Simulation summary

Formula & Space group & Case & measured & Functional & Remark & Result \\
\hline
(110)-oriented c-BN surface & - & film 3.8 angstroms in thickness & - & PBEsol & - & surface energy 3.45 J/m2 \\
N3TaW2 & R32 & - & - & PBEsol & - & volume 10.3 Å³/atom \\
(100)-oriented CuS2 surface & Pnnm & film 4.7 angstroms in thickness & - & PBE & - & work function 5.22 eV \\
Si2GeN4 & P21/m & - & - & HSE06@PBE & - & calculated smallest direct gap 5.370 eV \\
Al2AsP & R3m & - & - & MACE-MPA-0 (machine-learned potential) & without LO-TO splitting & highest zone-center phonon frequency 396 cm-1 \\
MnZnSe2 & P3m1 & (11-20) surface, 8.1 Å film & - & PBEsol & - & largest spin moment on one atom 4.200 μB \\
Cl3Li2Mo6P3 & Pm & neutral Mo vacancy (VMo) (site 2 of 6), 28 atoms per supercell & - & PBE+D3(BJ) & - & mean outward shift of the defect site's first shell of neighbours -0.101 Å; largest shift of a host atom 0.593 Å \\
CoNiGeSi & Pmn21 & Ga substituting for Co, 12.5% Ga & - & PBEsol & - & lattice constant a 3.226 Å; lattice constant b 5.340 Å; lattice constant c 5.796 Å; mean distance from the doped site to its 10 nearest neighbours 2.603 Å; change in volume per atom 2.124 % \\
(11-20)-oriented Al2AsSb surface & R3m & film 10.5 angstroms in thickness & - & r2SCAN+rVV10 & - & ionization energy 5.24 eV \\
(110)-oriented cubic F2Sr surface & Fm-3m & film 10.2 angstroms in thickness & F2Sr (Fm-3m): ionisation energy 10.96 eV (printed as work function, counted from valence band top) & PBEsol & - & ionization energy 6.47 eV \\
Fe2InS8Sc3 & R-3m & - & - & PBE & - & net magnetic moment 0.57 μB/atom \\
AlIn2N3 & Cmc21 & - & - & MACE-MPA-0 (machine-learned potential) & - & bulk modulus 132 GPa \\
FeO6RuSb2 & R3 & - & - & PBEsol & - & net magnetic moment 0.38 μB/atom \\
LiORb & P63/mmc & Ni-for-Li substitution (NiLi), 1 out of 8 & - & LDA & - & lattice constant a 3.398 Å; lattice constant c 8.650 Å; mean distance from the doped site to its 3 nearest neighbours 1.972 Å; change in volume per atom 0.699 % \\
(0001)-oriented Cu3Sn surface & P63/mmc & film 8.5 angstroms in thickness & - & PBE+D3(BJ) & doubtful: it includes the strain energy of another functional's geometry & surface energy 1.51 J/m2 \\
N3Sc2V & P-3m1 & - & - & r2SCAN+D3(BJ) & - & calculated band gap 0.00 eV \\
(100)-oriented ThCr2Si2-type Co2ScSi2 surface & - & film 5.6 angstroms in thickness & - & PBEsol & - & density of states within about 0.2 eV of the Fermi level 0.759 states/eV per atom \\
orthorhombic GeS & Pnma & sheet, 4L & - & rVV10 & doubtful & mean electron effective mass 1.85 m_e \\
SnBiSbTe4 & R-3m & sheet, 2 layers & - & LAK & - & calculated band gap 0.66 eV \\
B1 CdO & - & - & formation enthalpy -258.2 kJ/mol (monteponite) & PBE & - & formation energy -1.02 eV/atom \\
Al4MgO8Zn & F-43m & - & - & PBE+D3 & - & volume 9.7 Å³/atom \\
(10-10)-oriented MoN2Ta surface & P-3m1 & film 9.9 angstroms in thickness & - & PBE & - & work function 4.23 eV \\
alpha-LiAlO2 & R-3m & N substituting for O, under -0.75% of biaxial strain in the (0001) plane ({111} on the underlying cubic axes), 1 in 14 & - & PBEsol & - & net spin moment of the cell 1 μB; largest spin moment on one atom 0.466 μB \\
S5SeZn6 & P3m1 & neutral Zn vacancy (VZn) (site 4 of 6), 36 atoms per supercell & - & PBE & doubtful: the moment doesn't fit the electron count, so bands are partly filled on this k-mesh & net spin moment of the cell 0.949 μB; largest spin moment on one atom 0.110 μB \\